First-principles data

BiClSe (Pnma) / PBEsol+D3(BJ) / calculated band gap 1.43 eV